{"compound": "TaWMo", "space_group": "Fmm2", "method": "EAM (force field)", "volume [Å³/atom]": 16.4}
{"compound": "ZrPdGe(010) surface", "space_group": "P2₁/m", "system": "d_slab = 7.9 Å", "method": "v2-sregTM", "computed band gap [eV]": 0.00}
{"compound": "TiZn₆(0001) surface", "space_group": "R3̄m", "system": "d_slab = 6.9 Å", "method": "r²SCAN", "mean distance to the nearest neighbour [Å]": 2.479, "distance between the film's outermost nuclei [Å]": 5.107, "shortest distance between two atoms [Å]": 2.424}
{"compound": "MgGeP₂", "space_group": "P4̄m2", "method": "mBJ", "computed widest gap near the Fermi level [eV]": 1.032, "computed gap between filled and empty levels [eV]": 1.032, "expt.": "MgGeP2 (sphalerite, F-43m): band gap = 2.0 eV"}
{"compound": "PbSnSSe", "space_group": "P2₁/m", "system": "neutral vacancy on the tin sublattice, 32-atom supercell", "method": "HSE06", "computed widest gap near the Fermi level [eV]": 0.785, "computed gap between filled and empty levels [eV]": 0.000}
{"compound": "KNa₂AsS₄", "space_group": "I4̄2m", "system": "neutral antisite arsenic on the sodium sublattice, relative to the pure elements, supercell of 32 atoms", "method": "AM05", "remark": "doubtful: it includes the strain energy of another functional's geometry", "formation energy [eV]": 3.39}
{"compound": "ordered InP₀.₄As₀.₆(100) surface", "space_group": "C2", "system": "d_slab = 19.0 Å", "method": "PET-MAD-S 1.6 (machine-learned potential)", "surface energy [J/m2]": 0.95}
{"compound": "B33 HfPt", "space_group": "Cmcm", "method": "r²SCAN", "density of states within about 0.4 eV of the Fermi level [states/eV per atom]": 0.453}
{"compound": "TaIrZn₂(100) surface", "space_group": "I4̄m2", "system": "d_slab = 8.3 Å", "method": "r²SCAN", "work function [eV]": 4.72}
{"compound": "Fe₂Co₃Pt", "space_group": "P3̄m1", "system": "neutral antisite iron on the cobalt sublattice (11-fold site), 36-atom supercell", "method": "PBEsol", "density of states within about 0.4 eV of the Fermi level [states/eV per atom]": 0.977, "spin polarisation near the Fermi level [%]": -32.04, "net spin moment of the cell [μB]": 64.19, "largest spin moment on one atom [μB]": 2.696}
{"compound": "Ti2In2N", "space_group": "R-3m", "system": "(11-20) surface, 6.2 Å film", "method": "AM05", "computed band gap [eV]": 0.00}
{"compound": "CdHgC₄N₄S₄", "space_group": "I4̄", "system": "phosphorus-for-sulfur substitution, P doping level: 8.33%", "method": "DD-RSH-CAM", "computed gap between filled and empty levels [eV]": 3.263, "net spin moment of the cell [μB]": 1, "largest spin moment on one atom [μB]": 0.376}